We ran r²SCAN-D4/SMD//B3LYP-D4 on the aqueous cleavage of the Si-Si bond of Si(OH)F-Si on an edge of a ten-atom cage cut from silicon and capped with H, as on a (100) face (a cluster model of silicon) by water (3 further explicit waters, in pure water, direct path with no adduct) (remark: this method missed its lab check; the change with temperature is unreliable) and found that its log10 of the Eyring rate per bond in s⁻¹ (80 °C, in pure water) is 1.3 and its log10 of the Eyring rate per bond in s⁻¹ (160 °C, in pure water) is 1.8.